Relaxed structures from a DFT study of As on N's site in YAl3N4 (Cm)

They can include metastable forms and reference structures, such as a clean host or a free molecule. Learned potentials proposed many of the starting structures, and made any amorphous part.

A periodic cell (Al27AsN35Y9, charge -1, atomic moments summing to 0.6 μB), relaxed in r2SCAN with forces of up to 0.53 eV/Å left:
72
Lattice="0 -9.8123 0 9.1326 0 5.0285 -8.6343 -4.9061 5.0669" pbc="T T T"
Y 0.108 -9.818 0.096
N 0.122 -8.123 1.348
N 0.159 -4.911 1.335
N 0.121 -1.7 1.349
Al 1.803 -8.146 2.102
Al 1.854 -4.91 2.086
Al 1.803 -1.673 2.102
Al -1.334 -8.17 2.448
Al -1.335 -1.647 2.449
Al -1.313 -4.909 2.461
Al 4.166 -9.817 2.694
N -1.205 -9.813 3.419
N -1.179 -6.537 3.42
N 4.738 -4.913 3.392
N -1.181 -3.28 3.42
N 4.721 -8.09 3.518
N 4.714 -1.739 3.521
N 1.233 -8.15 3.943
N -4.756 -6.545 3.902
N -4.757 -3.269 3.904
N 1.232 -1.663 3.944
N -4.599 -9.812 4.023
N 1.282 -4.907 3.951
N 7.314 -9.811 4.051
Al 0.409 -9.813 4.438
Al 6.332 -4.908 4.416
Al -5.548 -11.425 4.5
Al -5.548 -8.203 4.501
Al 6.346 -8.184 4.47
Al 0.396 -6.53 4.491
Al -5.551 -4.908 4.463
Al 0.396 -3.285 4.49
Al 6.343 -1.632 4.469
Y -2.8 -12.918 4.836
Y -2.8 -6.726 4.828
Y 3.159 -11.404 5.028
Y 3.161 -8.22 5.026
Y 3.232 -4.906 4.992
Y -2.65 -9.82 5.085
N 3.381 -6.532 6.336
N 3.381 -3.281 6.338
N -2.532 -11.467 6.391
N -2.532 -8.174 6.391
N -6.018 -4.908 6.444
N -5.81 -11.454 6.533
N 0.119 -9.815 6.495
N 3.381 -9.811 6.453
N -5.811 -8.178 6.534
N 6.042 -8.169 6.54
N 0.257 -6.598 6.526
As -2.562 -4.921 6.476
N 6.045 -4.907 6.484
N 0.255 -3.22 6.525
N 6.042 -1.643 6.539
Al -0.828 -11.479 7.121
Al -0.829 -8.151 7.122
Al 5.049 -6.539 7.063
Al 5.05 -3.273 7.065
Al 5.075 -9.811 7.157
Al -0.393 -4.907 7.285
Al -4.002 -11.461 7.52
Al 1.875 -9.813 7.495
Al -4.003 -8.176 7.518
Al 1.968 -6.592 7.492
Al 1.967 -3.225 7.492
N 1.899 -4.908 8.4
N 2.007 -11.424 8.495
N 2.006 -8.204 8.497
N -1.413 -11.447 8.99
N -1.415 -8.178 8.991
Y 0.492 -11.439 10.073
Y 0.489 -8.195 10.074

A periodic cell (Al27AsN35Y9, charge +1, atomic moments summing to 0.8 μB), relaxed in r2SCAN with forces of up to 0.27 eV/Å left:
72
Lattice="0 -9.8123 0 9.1326 0 5.0285 -8.6343 -4.9061 5.0669" pbc="T T T"
Y -0.058 -6.613 0.036
Y -0.044 -3.307 0.041
Y -0.034 -0.051 0.058
N 0.416 -1.684 1.293
N 0.09 -8.239 1.419
N 0.154 -4.967 1.353
Al 2.091 -1.668 2.018
Al 1.796 -8.192 2.127
Al 1.855 -4.947 2.083
Al 4.399 -9.727 2.494
Al -1.386 -8.264 2.517
Al -1.305 -4.941 2.491
Al -0.383 -1.656 2.86
N 4.777 -4.917 3.304
N -1.002 -3.309 3.425
N 4.607 -1.571 3.373
N 4.657 -8.129 3.504
N -1.234 -6.603 3.471
N -1.183 -9.92 3.576
N -4.804 -3.28 3.793
N 1.207 -11.448 3.946
N -4.543 -9.925 4.021
N 1.276 -8.186 4.011
N -4.655 -6.576 3.995
N 1.298 -4.989 3.969
N 7.165 -3.249 3.973
Y -2.834 -12.195 4.065
Al 6.329 -4.927 4.415
Al -5.616 -11.47 4.517
Al -5.501 -8.235 4.501
Al 6.294 -8.21 4.473
Al 0.383 -6.575 4.511
Al -5.521 -4.893 4.499
Al 6.231 -1.635 4.479
Al 0.424 -9.745 4.649
Al 0.449 -3.42 4.651
Y 3.263 -5.061 4.926
Y -2.734 -6.367 5.031
Y 3.189 -8.213 5.125
Y 3.192 -1.665 5.08
Y -2.648 -9.635 5.236
As -2.551 -4.086 6.1
N 3.194 -3.434 6.24
N -2.55 -11.534 6.277
N 3.371 -6.567 6.439
N 5.663 -1.729 6.358
N -5.856 -14.68 6.536
N -5.844 -11.494 6.534
N 3.251 -9.852 6.458
N 6.003 -8.259 6.533
N -5.729 -8.246 6.523
N -2.516 -7.937 6.452
N 6.021 -4.96 6.491
N 0.032 -9.786 6.579
N 0.18 -6.538 6.564
N 0.25 -3.239 6.608
Al 4.883 -3.402 6.92
Al -0.855 -11.509 7.142
Al 4.996 -9.899 7.124
Al -0.842 -8.079 7.214
Al 5.071 -6.598 7.151
Al -0.607 -4.881 7.236
Al -4.045 -11.502 7.443
Al -4.02 -8.136 7.513
Al 1.798 -9.833 7.566
Al 1.927 -6.569 7.574
Al 1.938 -3.302 7.567
N 1.94 -11.459 8.533
N 1.959 -4.939 8.547
N 1.992 -8.223 8.555
N -1.456 -11.487 8.987
N -1.447 -4.939 9.013

A periodic cell (Al27AsN35Y9, charge +3, atomic moments summing to 0.7 μB), relaxed in r2SCAN with forces of up to 0.27 eV/Å left:
72
Lattice="0 -9.8123 0 9.1326 0 5.0285 -8.6343 -4.9061 5.0669" pbc="T T T"
Y -0.034 -3.31 0.019
Y -0.045 -6.62 0.074
Y -0.056 -0.067 0.092
N 0.377 -1.711 1.325
N 0.06 -8.256 1.445
N 0.141 -4.946 1.364
Al 2.069 -1.686 2.014
Al 1.764 -8.207 2.143
Al 1.842 -4.939 2.089
Al 4.326 -9.706 2.501
Al -1.414 -8.264 2.549
Al -1.32 -4.935 2.484
Al -0.35 -1.67 2.922
N 4.845 -4.936 3.179
N 4.62 -1.543 3.342
N 4.664 -8.144 3.495
N -1.271 -6.587 3.497
N -1.062 -3.326 3.528
N -1.231 -9.944 3.624
Y -2.894 -11.977 3.744
N -4.76 -3.311 3.825
N 7.161 -3.234 3.945
N 1.224 -11.455 3.973
N -4.486 -9.943 4.042
N 1.267 -8.195 4.026
N -4.619 -6.567 4.003
N 1.321 -4.988 3.976
Al 6.365 -4.933 4.376
Al -5.617 -11.479 4.542
Al -5.473 -8.229 4.509
Al 6.307 -8.2 4.483
Al 0.386 -6.57 4.504
Al -5.554 -4.917 4.492
Al 6.24 -1.628 4.453
Al 0.41 -9.744 4.66
Al 0.478 -3.425 4.667
Y 3.303 -5.061 4.882
Y 3.183 -8.191 5.134
Y -2.724 -6.238 5.067
Y 3.204 -1.659 5.084
Y -2.624 -9.71 5.41
As -2.548 -3.861 6.154
N 3.197 -3.445 6.219
N -2.544 -11.839 6.258
N 3.237 -9.839 6.445
N -2.528 -7.885 6.385
N 3.38 -6.534 6.422
N 5.675 -1.731 6.381
N -5.865 -11.509 6.534
N 5.991 -8.258 6.522
N -5.738 -8.246 6.521
N 0.164 -6.513 6.546
N 6.023 -4.963 6.452
N -5.882 -4.882 6.519
N -0.025 -9.789 6.584
N 0.287 -3.23 6.609
Al 4.874 -3.463 6.898
Al 4.971 -9.85 7.109
Al -0.764 -11.533 7.179
Al -0.857 -8.035 7.195
Al 5.082 -6.59 7.15
Al -0.504 -4.853 7.256
Al -4.11 -11.539 7.439
Al -4.029 -8.104 7.471
Al 1.804 -9.823 7.574
Al 1.936 -6.557 7.557
Al 1.967 -3.293 7.573
N 1.951 -11.453 8.541
N 2.021 -8.21 8.54
N 1.921 -4.932 8.549
N -1.427 -11.499 8.97
N -1.449 -4.922 8.954

A periodic cell (Al27AsN35Y9, charge +6), relaxed in r2SCAN with forces of up to 0.21 eV/Å left:
72
Lattice="0 -9.8123 0 9.1326 0 5.0285 -8.6343 -4.9061 5.0669" pbc="T T T"
Y -0.008 -6.518 0.038
Y -0.01 -3.291 0.034
N 0.167 -8.139 1.406
N 0.148 -4.903 1.41
N 0.164 -1.675 1.407
N 2.695 -9.808 1.646
Al 1.858 -4.903 2.097
Al 1.814 -8.041 2.2
Al 1.813 -1.767 2.199
Al -1.308 -11.415 2.502
Al -1.305 -8.213 2.5
Al -1.3 -4.905 2.537
Al 4.348 -9.815 2.729
N 4.801 -8.193 3.392
N 4.801 -1.625 3.395
N -1.102 -9.812 3.48
N -1.309 -6.576 3.52
N 4.693 -4.91 3.477
N -1.312 -3.238 3.529
N -4.665 -9.807 3.956
N 1.249 -4.903 3.973
N 1.42 -8.133 4.062
N -4.712 -6.315 4.12
N -4.708 -3.482 4.113
N 1.417 -1.671 4.06
Al 6.445 -8.199 4.423
Al 0.414 -6.565 4.425
Al 0.417 -3.241 4.422
Al 6.444 -1.613 4.424
Al 0.498 -9.809 4.537
Al 6.334 -4.905 4.465
Al -5.546 -11.432 4.555
Al -5.549 -8.188 4.557
Y -2.697 -9.821 4.966
Y 3.17 -4.909 5.019
Y 3.388 -8.072 5.145
Y 3.381 -1.745 5.146
Y -8.364 -4.908 5.191
As -4.699 -4.895 5.323
Y -2.359 -6.438 5.428
Y -2.331 -3.389 5.458
N 3.373 -9.814 6.332
N -0.014 -13.03 6.444
N -2.57 -11.412 6.394
N -2.577 -8.222 6.387
N -0.02 -6.592 6.439
N 0.149 -9.809 6.548
N 6.067 -8.212 6.484
N 6.112 -4.904 6.541
N 6.066 -1.601 6.49
N -5.8 -11.44 6.55
N -5.801 -8.181 6.552
N 3.478 -6.395 6.64
N 3.474 -3.425 6.639
Al 5.071 -9.813 7.131
Al 5.358 -6.573 7.105
Al 5.352 -3.237 7.119
Al -0.866 -11.325 7.189
Al -0.872 -8.293 7.183
Al 1.741 -12.896 7.404
Al 1.741 -6.733 7.402
Al -0.179 -4.909 7.421
Al -4.056 -11.41 7.503
Al 1.909 -9.814 7.504
Al -4.057 -8.22 7.503
Al 3.495 -4.91 7.93
N 1.626 -4.91 8.093
N 2.01 -11.441 8.498
N 2.009 -8.187 8.497
N -1.421 -11.428 9.012
N -1.425 -8.194 9.009
N -1.259 -4.906 8.971

A periodic cell (Al27AsN35Y9, charge +5, atomic moments summing to 0.6 μB), relaxed in r2SCAN with forces of up to 0.29 eV/Å left:
72
Lattice="0 -9.8123 0 9.1326 0 5.0285 -8.6343 -4.9061 5.0669" pbc="T T T"
Y 0.003 -6.527 0.037
Y 0.002 -3.286 0.036
N 0.176 -8.152 1.403
N 0.165 -4.906 1.399
N 0.173 -1.661 1.403
N 2.743 -9.811 1.655
Al 1.868 -4.905 2.099
Al 1.829 -8.069 2.196
Al 1.827 -1.741 2.196
Al -1.301 -11.417 2.505
Al -1.299 -8.208 2.504
Al -1.285 -4.905 2.524
Al 4.509 -9.812 2.69
N 4.8 -8.181 3.428
N 4.8 -1.628 3.432
N -1.117 -9.812 3.486
N -1.284 -6.562 3.506
N 4.705 -4.906 3.472
N -1.286 -3.25 3.507
N -4.665 -9.81 3.969
N 1.267 -4.904 3.977
N 1.403 -1.664 4.048
N 1.407 -8.144 4.05
N -4.736 -6.319 4.096
N -4.727 -3.489 4.097
Al 0.42 -6.569 4.433
Al 0.419 -3.242 4.433
Al 0.483 -9.812 4.538
Al 6.442 -8.193 4.454
Al 6.343 -4.905 4.468
Al 6.441 -1.618 4.457
Al -5.547 -11.442 4.552
Al -5.549 -8.181 4.551
Y -2.7 -9.81 4.994
Y 3.186 -4.909 5.015
Y 3.362 -8.087 5.142
Y 3.354 -1.732 5.142
Y -8.391 -4.907 5.162
As -4.693 -4.906 5.312
Y -2.372 -6.405 5.411
Y -2.375 -3.406 5.414
N 3.374 -9.817 6.349
N 0.018 -12.995 6.436
N -2.568 -11.42 6.4
N -2.571 -8.201 6.401
N 0.017 -6.627 6.436
N 0.14 -9.811 6.55
N 6.063 -8.204 6.508
N 6.112 -4.906 6.541
N 6.063 -1.61 6.513
N -5.794 -11.45 6.555
N -5.795 -8.172 6.555
N 3.464 -6.396 6.624
N 3.463 -3.425 6.625
Al 5.072 -9.813 7.145
Al 5.335 -6.567 7.118
Al 5.334 -3.246 7.124
Al -0.869 -11.343 7.181
Al -0.871 -8.28 7.181
Al 1.719 -12.911 7.402
Al 1.718 -6.716 7.4
Al -0.307 -4.906 7.361
Al -4.039 -11.419 7.512
Al 1.897 -9.813 7.507
Al -4.04 -8.204 7.513
Al 3.456 -4.909 7.921
N 1.588 -4.907 8.075
N 2.011 -11.446 8.495
N 2.009 -8.181 8.493
N -1.412 -11.43 9.022
N -1.413 -8.192 9.023
N -1.267 -4.906 9.028

A periodic cell (Al27AsN35Y9), relaxed in r2SCAN with forces of up to 0.30 eV/Å left:
72
Lattice="0 -9.8123 0 9.1326 0 5.0285 -8.6343 -4.9061 5.0669" pbc="T T T"
Y 0.025 -0.001 0.017
N 0.214 -4.908 1.268
N 0.153 -8.158 1.355
N 0.155 -1.659 1.353
Al 1.86 -8.191 2.11
Al 1.894 -4.905 2.054
Al 1.861 -1.621 2.108
Al -1.41 -7.987 2.333
Al -1.408 -1.83 2.328
Al -1.281 -4.907 2.387
Al 4.623 -3.135 2.551
N -1.15 -6.465 3.373
N 4.742 -4.903 3.36
N -1.149 -3.35 3.371
N 4.723 -8.25 3.458
N 4.726 -1.552 3.456
As -1.61 -9.818 3.756
N -4.846 -9.807 3.905
N -4.594 -6.527 3.945
N 1.329 -4.904 3.912
N -4.594 -3.282 3.945
N 1.35 -8.179 3.989
N 1.35 -1.629 3.986
Al -5.555 -11.514 4.401
Al 6.342 -8.19 4.441
Al -5.56 -8.105 4.398
Al 0.437 -6.535 4.431
Al 6.348 -4.904 4.44
Al 0.437 -3.274 4.429
Al 6.342 -1.618 4.439
Al -5.492 -4.905 4.467
Al 0.538 -9.81 4.689
Y -2.623 -12.993 4.992
Y -2.623 -6.615 4.995
Y 3.238 -4.907 4.989
Y 3.276 -11.441 5.089
Y 3.276 -8.184 5.092
Y -3.478 -9.815 5.647
N -2.587 -4.899 6.306
N 3.402 -9.815 6.402
N 5.985 -8.114 6.415
N 3.349 -6.495 6.378
N 3.346 -3.317 6.378
N 5.985 -1.697 6.411
N -5.743 -11.452 6.518
N -2.545 -11.512 6.496
N -5.739 -8.173 6.516
N -2.551 -8.108 6.49
N 0.102 -6.527 6.465
N -5.823 -4.905 6.507
N 6.043 -4.904 6.457
N 0.102 -3.281 6.463
N 0.216 -9.808 6.647
Al -0.825 -11.43 7.135
Al -0.829 -8.189 7.132
Al 5.052 -6.498 7.097
Al -0.891 -4.903 7.09
Al 5.05 -3.31 7.096
Al 5.125 -9.812 7.184
Al 1.848 -6.499 7.455
Al -4.037 -4.901 7.453
Al 1.847 -3.308 7.457
Al -4.01 -11.576 7.611
Al 1.975 -9.812 7.563
N 1.988 -11.512 8.449
N 1.985 -8.11 8.444
N 1.999 -4.904 8.487
N -1.421 -11.453 9.019
N -1.418 -8.17 9.016
N -1.388 -4.903 8.983
Y 0.517 -11.465 10.048
Y 0.519 -8.164 10.046

A periodic cell (Al27AsN35Y9, charge +2), relaxed in r2SCAN:
72
Lattice="0 -9.8123 0 9.1326 0 5.0285 -8.6343 -4.9061 5.0669" pbc="T T T"
Y 0.111 -6.779 0.065
Y -0.013 -0.114 0.058
N 0.195 -1.869 1.241
N 0.117 -5.074 1.293
N -0.043 -8.375 1.699
Al 1.822 -4.945 2.065
Al -1.43 -1.942 2.146
Al 1.886 -1.725 2.086
Al 1.947 -8.21 2.234
Al -1.745 -7.657 2.305
Al -1.321 -4.847 2.447
As -0.817 -9.615 3.003
N 4.755 -1.674 3.314
N 4.718 -8.182 3.356
N 4.737 -4.951 3.438
N -1.195 -3.238 3.42
N -1.261 -6.372 3.504
N 1.234 -4.882 3.913
N -4.547 -9.809 3.971
N -4.65 -6.488 3.992
N -4.63 -3.265 3.981
N 1.415 -1.65 3.994
N 1.448 -8.105 4.082
Al 6.344 -1.658 4.349
Al 6.335 -8.156 4.355
Al -5.483 -11.439 4.486
Al -5.478 -8.165 4.478
Al 0.407 -6.511 4.506
Al -5.554 -4.872 4.513
Al 6.344 -4.925 4.469
Al 0.423 -3.23 4.47
Al 0.799 -9.79 4.764
Y -2.558 -9.838 4.989
Y 3.16 -4.84 4.974
Y -2.684 -3.274 5.047
Y 3.381 -1.652 5.03
Y 3.412 -8.079 5.135
Y -2.736 -6.549 5.116
N -2.535 -11.423 6.389
N 3.349 -9.816 6.363
N -2.55 -8.279 6.364
N 5.82 -8.033 6.378
N 3.274 -6.382 6.403
N -2.554 -4.889 6.406
N 3.323 -3.268 6.401
N 5.952 -1.675 6.391
N -5.869 -11.496 6.513
N -5.8 -8.245 6.508
N 0.075 -6.53 6.523
N -5.877 -4.923 6.541
N 6.032 -4.868 6.513
N 0.104 -3.253 6.503
N 0.16 -9.81 6.577
Al 5.057 -9.806 7.118
Al -0.853 -8.181 7.129
Al -0.848 -4.884 7.137
Al 5.006 -3.29 7.135
Al -0.83 -11.446 7.163
Al 4.926 -6.367 7.158
Al -4.042 -11.446 7.473
Al 1.931 -9.81 7.523
Al -4.032 -8.256 7.473
Al 1.832 -6.492 7.508
Al -4.056 -4.917 7.48
Al 1.855 -3.247 7.495
N 2.084 -8.151 8.433
N 2.014 -11.415 8.522
N 1.938 -4.848 8.545
N -1.323 -11.452 9.049
N -1.406 -8.191 8.986
N -1.401 -4.896 9.019
Y 0.563 -8.381 9.96

A periodic cell (Al27AsN35Y9, charge +4), relaxed in r2SCAN with forces of up to 0.22 eV/Å left:
72
Lattice="0 -9.8123 0 9.1326 0 5.0285 -8.6343 -4.9061 5.0669" pbc="T T T"
Y 0.107 -6.627 0.08
Y 0.108 -3.177 0.083
N 0.086 -4.903 1.294
N -0.001 -8.346 1.622
N 0.001 -1.457 1.623
Al 1.797 -4.903 2.087
Al 2.014 -8.155 2.222
Al -1.719 -7.785 2.198
Al -1.717 -2.017 2.203
Al 2.014 -1.65 2.222
Al -1.352 -4.903 2.483
As -0.363 -9.807 2.811
N 4.727 -8.139 3.283
N 4.73 -1.671 3.283
N -1.256 -6.55 3.454
N 4.74 -4.906 3.463
N -1.255 -3.257 3.453
N 1.166 -4.903 3.915
N -4.529 -9.81 3.983
N -4.673 -6.518 4.01
N -4.673 -3.289 4.009
N 1.482 -8.098 4.082
N 1.481 -1.707 4.082
Al 6.327 -8.147 4.292
Al 6.328 -1.659 4.293
Al -5.489 -11.437 4.495
Al -5.49 -8.184 4.495
Al 0.406 -6.559 4.514
Al -5.571 -4.904 4.531
Al 6.359 -4.903 4.5
Al 0.406 -3.247 4.514
Y -2.423 -9.812 4.907
Al 1.016 -9.809 4.88
Y 3.112 -4.907 4.971
Y -2.745 -13.062 5.094
Y 3.463 -8.09 5.098
Y -2.746 -6.56 5.096
Y 3.463 -1.721 5.096
N -2.538 -11.331 6.349
N 3.197 -9.813 6.335
N -2.537 -8.293 6.35
N 5.805 -8.122 6.386
N 3.279 -6.45 6.416
N -2.555 -4.905 6.374
N 3.28 -3.362 6.413
N 5.807 -1.684 6.388
N -5.88 -11.43 6.513
N -5.881 -8.188 6.515
N 0.076 -6.55 6.516
N 0.076 -3.258 6.517
N 0.137 -9.811 6.568
N -5.861 -4.903 6.565
N 6.023 -4.904 6.553
Al 4.941 -9.811 7.133
Al -0.856 -4.904 7.084
Al -0.842 -11.433 7.16
Al -0.841 -8.188 7.16
Al 4.921 -6.413 7.188
Al 4.922 -3.392 7.186
Al -4.032 -11.369 7.453
Al -4.032 -8.254 7.454
Al 1.824 -6.542 7.501
Al -4.039 -4.905 7.465
Al 1.826 -3.27 7.501
Al 1.853 -9.813 7.588
N 2.006 -11.448 8.532
N 2.003 -8.179 8.533
N 1.938 -4.907 8.536
N -1.452 -4.903 8.965
N -1.334 -11.453 9.052
N -1.334 -8.165 9.053
Y 0.42 -4.901 10.018

A periodic cell (Al27AsN35Y9, charge -1, atomic moments summing to 0.6 μB), relaxed in r2SCAN with forces of up to 0.22 eV/Å left:
72
Lattice="0 -9.8123 0 9.1326 0 5.0285 -8.6343 -4.9061 5.0669" pbc="T T T"
Y 0.047 -0.016 0.035
N 0.195 -4.909 1.273
N 0.149 -8.172 1.364
N 0.151 -1.666 1.382
Al 1.866 -8.182 2.112
Al 1.881 -4.917 2.052
Al 1.864 -1.632 2.122
Al -1.406 -8.014 2.35
Al -1.421 -1.84 2.345
Al -1.289 -4.915 2.4
Al 4.555 -6.679 2.719
N 4.799 -4.802 3.344
N -1.137 -6.482 3.37
N -1.167 -3.358 3.393
N 4.79 -8.367 3.46
N 4.75 -1.552 3.465
As -1.645 -9.848 3.817
N -4.828 -9.816 3.92
N 1.308 -4.899 3.905
N -4.591 -3.291 3.946
N 1.322 -8.211 3.987
N 7.225 -6.551 3.989
N -4.595 -6.534 3.951
N 1.359 -1.644 3.999
Al -5.564 -11.52 4.387
Al -5.553 -8.117 4.399
Al 0.449 -6.548 4.428
Al 6.364 -4.89 4.448
Al 0.435 -3.281 4.439
Al 6.36 -1.623 4.447
Al 6.362 -8.22 4.455
Al -5.486 -4.912 4.47
Al 0.541 -9.832 4.697
Y 3.255 -4.954 4.92
Y -2.638 -12.992 5.031
Y 3.281 -8.148 5.035
Y -2.623 -6.628 4.971
Y 3.297 -1.647 5.098
Y -3.527 -9.849 5.738
N -2.566 -4.929 6.29
N 3.395 -9.809 6.394
N 5.998 -8.132 6.432
N 3.342 -6.501 6.413
N 3.349 -3.345 6.371
N 5.982 -1.705 6.414
N -5.788 -11.448 6.463
N -5.742 -8.175 6.516
N -2.537 -8.11 6.469
N 0.112 -6.538 6.468
N -5.822 -4.916 6.51
N 6.053 -4.913 6.466
N 0.086 -3.283 6.469
N -2.603 -11.544 6.589
N 0.199 -9.821 6.652
Al -0.826 -8.193 7.133
Al 5.043 -6.51 7.093
Al -0.879 -4.919 7.092
Al 5.04 -3.332 7.095
Al -0.856 -11.438 7.163
Al 5.102 -9.809 7.185
Al -4.016 -4.934 7.442
Al 1.854 -3.325 7.441
Al 1.964 -9.813 7.545
Al 1.857 -6.506 7.46
Al -3.981 -8.008 7.616
N 1.984 -11.519 8.423
N 1.986 -8.123 8.456
N 2.002 -4.907 8.498
N -1.388 -8.161 9.018
N -1.348 -4.926 8.99
Y 0.546 -11.47 10.059
Y 0.533 -8.164 10.061

A periodic cell (Al27AsN35Y9, charge +1, atomic moments summing to 0.7 μB), relaxed in r2SCAN with forces of up to 0.36 eV/Å left:
72
Lattice="0 -9.8123 0 9.1326 0 5.0285 -8.6343 -4.9061 5.0669" pbc="T T T"
Y 0.015 -9.813 0.015
N 0.207 -4.908 1.271
N 0.143 -8.159 1.362
N 0.14 -1.657 1.36
Al 1.849 -8.199 2.109
Al 1.884 -4.904 2.061
Al 1.847 -1.612 2.106
Al -1.424 -7.956 2.315
Al -1.425 -1.859 2.315
Al -1.292 -4.908 2.383
Al 4.621 -6.688 2.568
Al 4.619 -3.118 2.572
N -1.16 -6.46 3.379
N 4.744 -4.902 3.354
N -1.161 -3.355 3.378
N 4.715 -8.259 3.475
N 4.715 -1.545 3.475
As -1.652 -9.824 3.728
N -4.708 -9.808 3.867
N -4.588 -6.515 3.939
N 1.327 -4.903 3.919
N -4.589 -3.292 3.938
N 1.302 -11.423 3.993
N 1.306 -8.196 3.995
Al -5.525 -11.532 4.394
Al 6.345 -8.19 4.442
Al -5.526 -8.087 4.394
Al 0.422 -6.527 4.442
Al 6.356 -4.904 4.442
Al 0.421 -3.283 4.441
Al 6.343 -1.618 4.441
Al -5.491 -4.905 4.471
Al 0.544 -9.809 4.737
Y -2.63 -13.011 5.001
Y -2.629 -6.603 5.002
Y 3.244 -4.908 4.993
Y 3.246 -11.451 5.086
Y 3.251 -8.176 5.089
Y -3.526 -9.811 5.756
N -2.589 -4.901 6.322
N 3.382 -9.816 6.395
N 5.98 -8.119 6.408
N 3.348 -6.499 6.376
N 6.038 -4.904 6.449
N 3.345 -3.316 6.375
N 5.98 -1.693 6.406
N -2.553 -11.512 6.502
N -5.735 -11.445 6.512
N -5.736 -8.176 6.51
N -2.557 -8.106 6.499
N 0.103 -6.533 6.479
N -5.832 -4.905 6.514
N 0.102 -3.274 6.478
N 0.191 -9.808 6.654
Al -0.838 -11.441 7.147
Al 5.123 -9.813 7.106
Al -0.84 -8.178 7.145
Al 5.051 -6.496 7.092
Al -0.889 -4.903 7.102
Al 5.049 -3.313 7.091
Al 1.939 -9.811 7.536
Al 1.858 -6.501 7.461
Al -4.045 -4.901 7.461
Al 1.856 -3.307 7.463
N 2.021 -11.485 8.448
N 2.022 -8.137 8.446
N 2.001 -4.905 8.495
N -1.411 -11.454 9.025
N -1.411 -8.166 9.023
N -1.393 -4.904 8.986
Y 0.536 -11.461 10.048
Y 0.537 -8.168 10.044

A periodic cell (Al27AsN35Y9, charge +3, atomic moments summing to 0.7 μB), relaxed in r2SCAN with forces of up to 0.23 eV/Å left:
72
Lattice="0 -9.8123 0 9.1326 0 5.0285 -8.6343 -4.9061 5.0669" pbc="T T T"
Y 0.119 -6.706 0.067
N 0.105 -4.991 1.286
N 0.127 -1.681 1.408
N -0.025 -8.374 1.663
Al 1.814 -4.924 2.069
Al 1.93 -1.68 2.146
Al 1.995 -8.188 2.228
Al -1.567 -1.983 2.166
Al -1.736 -7.723 2.269
Al -1.331 -4.875 2.465
As -0.644 -9.687 2.916
N 4.72 -8.162 3.321
N 4.748 -1.675 3.295
N 4.742 -4.929 3.443
N -1.222 -3.25 3.438
N -1.248 -6.454 3.48
N 1.209 -4.891 3.909
N -4.531 -9.812 3.972
N -4.65 -6.504 3.994
N -4.646 -3.275 3.988
N 1.448 -1.671 4.036
N 1.468 -8.106 4.075
Al 6.331 -8.157 4.325
Al 6.335 -1.659 4.321
Al -5.483 -11.438 4.486
Al -5.476 -8.174 4.481
Al 0.415 -6.532 4.508
Al -5.552 -4.888 4.514
Al 6.356 -4.919 4.476
Al 0.42 -3.238 4.49
Al 0.878 -9.798 4.799
Y -2.495 -9.827 4.95
Y -8.537 -8.236 5.02
Y 3.142 -4.87 4.965
Y -2.714 -13.078 5.072
Y 3.444 -8.084 5.122
Y -2.734 -6.551 5.109
Y 3.427 -1.688 5.057
N -2.534 -11.381 6.367
N 3.289 -9.818 6.353
N -2.543 -8.284 6.351
N 5.82 -8.081 6.383
N 3.284 -6.411 6.399
N -2.551 -4.896 6.391
N 3.308 -3.313 6.4
N 5.89 -1.687 6.383
N -5.873 -11.466 6.509
N -5.843 -8.215 6.503
N 0.079 -6.542 6.517
N -5.864 -4.913 6.545
N 6.037 -4.886 6.525
N 0.094 -3.256 6.507
N 0.145 -9.811 6.564
Al 5.002 -9.814 7.116
Al -0.848 -8.185 7.141
Al -0.848 -4.894 7.111
Al -0.833 -11.442 7.161
Al 4.928 -6.387 7.166
Al 4.971 -3.337 7.153
Al -4.035 -11.409 7.459
Al 1.895 -9.812 7.542
Al -4.034 -8.254 7.455
Al 1.836 -6.515 7.493
Al -4.046 -4.914 7.47
Al 1.847 -3.259 7.492
N 2.013 -11.429 8.52
N 2.056 -8.163 8.466
N 1.948 -4.876 8.53
N -1.325 -11.459 9.05
N -1.367 -8.181 9.016
N -1.418 -4.902 8.994
Y 0.468 -4.96 10.073
